{"compound": "AlGaAsSb", "space_group": "P3m1, no. 156", "system": "substitutional Sn on the Ga site, 1 out of 9", "method": "DFT-PBEsol", "remark": "doubtful: it includes the strain energy of another functional's geometry", "substitutional energy [eV]": 0.62}
{"compound": "Pt2SSe2Te", "space_group": "Pm, no. 6", "system": "substitutional N on the Se site (site 1 of 2), 1 out of 8", "method": "PET-OMAD-S (machine-learned potential)", "remark": "doubtful: it includes the strain energy of another functional's geometry", "substitutional energy [eV]": 3.32}
{"compound": "Hf2CN", "space_group": "P4/mmm, no. 123", "system": "substitutional Cl on the N site, 1 out of 8", "method": "revTPSS", "remark": "doubtful: it includes the strain energy of another functional's geometry", "substitutional energy [eV]": 4.10}
{"compound": "CdK4As2", "space_group": "R-3m, no. 166", "system": "substitutional Ca on the K site (10-fold site), 1 out of 16", "method": "DFT-r2SCAN", "substitutional energy [eV]": -0.04}
{"compound": "TaW2", "space_group": "P-3m1, no. 164", "system": "substitutional Nb on the Ta site, 1 out of 9", "method": "PET-MAD-S 1.6 (machine-learned potential)", "substitutional energy [eV]": 0.08}
{"compound": "Bi2Sb2Se3Te3", "space_group": "P-1, no. 2", "system": "substitutional P on the Se site (3-fold site), 1 out of 9", "method": "DFT (LDA)", "remark": "doubtful: it includes the strain energy of another functional's geometry", "substitutional energy [eV]": 1.30}
{"compound": "SnTaS2Se2", "space_group": "Pm, no. 6", "system": "substitutional As on the S site (next to 2 Sn and 1 Ta), 1 out of 8", "method": "PBE+D3(BJ)", "substitutional energy [eV]": 1.48}
{"compound": "hcp Hf", "space_group": "P63/mmc", "system": "Ta substituting for Hf, 1 in 36", "method": "DFT-PBEsol", "substitutional energy [eV]": 0.61}
{"compound": "alpha-lead fluoride", "system": "substitutional In on the Pb site, 1 out of 8", "method": "DFT-PBEsol", "substitutional energy [eV]": 1.27}
{"compound": "ordered W0.75Mo0.25Si2", "space_group": "P2/m, no. 10", "system": "substitutional As on the Si site (site 4 of 4), 1 out of 16", "method": "DFT-PBEsol", "remark": "doubtful: it includes the strain energy of another functional's geometry", "substitutional energy [eV]": 1.29}
{"compound": "cubic ReO3", "space_group": "Pm-3m", "system": "N substituting for O, 1 in 24", "method": "DFT-PBE", "remark": "doubtful: it includes the strain energy of another functional's geometry", "substitutional energy [eV]": 2.70}
{"compound": "Al2PdLi", "space_group": "Fm-3m, no. 225", "system": "substitutional Mn on the Li site, 1 out of 8", "method": "DFT (LDA)", "remark": "doubtful", "substitutional energy [eV]": 0.67}